First-principles data

## gaseous PH2(SMe), name: (methanethiolato)phosphine
ωB97M-V without VV10//ωB97X-D3(BJ) results
molecular dipole moment: 1.93 D

## the reaction IrF6* → IrF5* + F* on Ir(211)
r2SCAN+rVV10//rev-vdW-DF2 results
remark: this method puts whole depositions too far uphill
reaction energy E_rxn, non-interacting separate adsorbates: -1.84 eV